Simulation summary

Task: estimate the DD-r2SCAN result for N on O's site in bixbyite In2O3 (Ia-3) (net spin 0 μB at charge +1 and 1 μB at charge 0) (remark: one charge is never the lowest (negative U); a lower electronic state was found; one vibration describes it poorly; such values missed their lab check).
Answer: S (q = +1, from the q = 0 geometry) 34, ħω_eff, charge state q = +1, along the +1/0 configuration coordinate 58 meV and ħω_eff, charge state q = 0, along the +1/0 configuration coordinate 38 meV

Task: estimate the harmonic transition-state theory on rev-vdW-DF2 result for the reaction CH3OH* → CH3O* + H* on Ru(10-15) precovered with 1.8 (Cp) per nm² (1.69 nm² cell) (remark: this method missed its lab check on clean surfaces' barriers; any barrier to entering the layer is left out).
Answer: common logarithm of the reaction probability per surface collision from the gas phase at 300 °C, layer blocking not included -0.2

Q: What does r2SCAN give for B on Si's site next to Se on Si's site in diamond cubic Si (Fd-3m) (in its lowest form at each charge)?
A: The lowest principal elastic dipole moment at charge +1 and EF = Ev (positive sign: defect expands the lattice) is -7.3 eV, the intermediate principal component of the defect elastic dipole in charge state +1, Fermi energy at the valence-band maximum, positive for a defect that expands the host is -7.3 eV and the maximum principal elastic dipole, charge +1, EF − E_VBM = 0 (positive for expansion) is -3.4 eV.

Task: estimate the PBEsol on HSE06 geometries result for a Cu_{Hf} center in hafnon (hafnium(IV) silicate) (charge 0, spin 3/2, about Cs symmetry, nucleus: Hf with 8 O at 2.08 to 2.27 Å, 3.85 Å from the atom with the most spin) (remark: a lower, rearranged state exists; the ground state is unsure).
Answer: Voronoi spin population of the atom -0.005 electrons

Task: estimate the HSE06 result for Ir on Te's site in alpha-TeO2 (P41212) (with the pure elements as reservoirs) (remark: an unsure finite-size correction; a hybrid suits this metal reservoir poorly; not checked against measurements).
Answer: defect formation energy of the -5 charge state for EF at the valence band edge 17.12 eV

Task: estimate the PBEsol on r2SCAN geometries result for La on Si's site in TaSi2 (P6222) (remark: not checked against measurements).
Answer: solution energy of La relative to bulk La and bulk Si 5.03 eV

Task: estimate the HSE06 result for CaCuSn (Imm2) (r2SCAN structure, axes a < c < b).
Answer: average carrier speed at the Fermi level 6.20 ×10⁵ m/s

Task: estimate the ωB97M-V//ωB97X-D3(BJ) result for the homogeneous gas-phase protolytic reaction between RuCl₂(CO)₃ and N₂H₄ producing Ru(NH₂NH)Cl(CO)₃ and HCl (remark: this method missed its lab check on transition metals' reaction enthalpies).
Answer: enthalpy change of the reaction at 298 K -45.5 kJ/mol, ΔG of reaction at 100 °C and 1 bar -31.7 kJ/mol, ΔG of reaction at 200 °C and 1 bar -28.4 kJ/mol, ΔG of reaction at 300 °C and 1 bar -25.2 kJ/mol and ΔG of reaction at 400 °C and 1 bar -22.2 kJ/mol

Task: estimate the r2SCAN result for an O atom (bonded to 2 In and 1 Zn; 3.89 Å from the defect) at an O vacancy (charge +2; the missing O was bonded to 1 In, 1 Ga and 1 Zn; nearest metals Ga at 1.8 Å, Zn at 2.1 Å, In at 2.4 Å, Zn at 3.3 Å and In at 3.4 Å) in a-InGaZnO (In:Ga:Zn = 5:1:3) (remark: such values missed their lab check; a learned potential made the glass).
Answer: ¹⁷O quadrupole coupling C_Q (eQV_zz/h) 3.41 MHz and η (EFG) 0.20

Q: What does DD-RSH-CAM give for a La_{Hf} center in hafnium dioxide (P4₂/nmc, tetragonal)?
A: The displacement of La from the lattice site in charge state +1 is 0.09 Å.

Task: estimate the binary-encounter-Bethe (BEB) theory on G0W0 levels//ωB97X-D3(BJ) result for gaseous Ga(SiH3)3 (name: tris(silyl)gallium) (remark: this method missed its lab check).
Answer: total electron-impact ionization cross section at the peak 18.0 Å²

Task: estimate the DD-PBE0 on HSE06 geometries result for the (Hf_{Si}–V_{N}) defect complex in β-trisilicon tetranitride (P6₃/m, hexagonal) (charge 0, spin 1/2, on the N site with 3 Si at a mean 1.73 Å, about Cs symmetry, nucleus: N with 3 Si at 1.72 to 1.73 Å, 3.82 Å from the atom with the most spin, mean of 2 alike).
Answer: isotropic hyperfine parameter A_iso of ¹⁴N 4.46 MHz, axial part b of the ¹⁴N hyperfine interaction (A∥ = a_iso + 2b) 0.86 MHz, ¹⁴N quadrupole coupling constant e²qQ/h -2.27 MHz and Voronoi spin population of the atom 0.014 electrons

Task: estimate the RPBE ΔSCF on r2SCAN+rVV10 geometries result for a surface Ti atom (bonded to 7 Si, and to N of the adsorbate; 0.2 Å above the adsorbate-free surface's top heavy atom) beside reacted HfCp(NMe2)3 (split into C6H18HfN3 (on Si and Ti) and C5H5 (on Ti)) on pristine C54 TiSi₂(001) (adsorption density 0.64 nm⁻²) (remark: its lab check passed, but had no case like this; the thin slab distorts; the surface is metastable, as it has a lower form; its calibration, in a metal, may not carry over; other products may be lower).
Answer: binding energy of the Ti 2p3/2 photoemission line (zero at the Fermi level, calibrated using one measured line) 454.03 eV

Task: estimate the PBEsol result for Mg_2/θ-TaN(0001) with 1 ML NH occupying the next N sites (minimum-energy surface-parallel geometry) (remark: an idealized termination).
Answer: minimum Mg-Mg interatomic distance in the cluster 2.95 Å, min. distance to a surface nitrogen atom 2.07 Å, net atomic charge summed over the cluster, Bader method 2.35 e, net spin magnetisation of the cluster by Hirshfeld partitioning 0.0 Bohr magnetons and metal–support adhesion energy of the whole cluster, with the free cluster held in its adsorbed shape (positive if bound) 3.24 eV

Q: What does DD-RSH-CAM give for Mn on Mo's site in 2H-MoS2 (P63/mmc) (remark: less sure for a partly filled d or f shell; a charge may not be stable; this method missed its lab check)?
A: The Ec − ε(-1/-2) is 0.24 eV.

Q: What does HSE06 at r2SCAN's lattice give for the (B_{C}–B_{Si}) defect complex in 4H-carborundum (4H polytype, charge 0, Cs symmetry, local vibrational mode: the highest of 2, mostly of atoms other than the defect's B and B, in a phonon gap) (remark: its lab check passed, but had no case like this)?
A: The harmonic vibrational frequency is 696 cm⁻¹.